First-principles data

compound  symmetry  theory  result  expt.
RaAc2Te3S3  Pmmn  r2SCAN+rVV10  computed electronic band gap 0.00 eV  -
CrF3  R-3c  r2SCAN+U  max. atomic moment 2.40 Bohr magnetons; saturation magnetization 0.00 T; ferromagnetic stabilization energy relative to the lowest competing magnetic order -7 meV per magnetic atom  ordered moment 3 μB (for Cr, 4.2 K)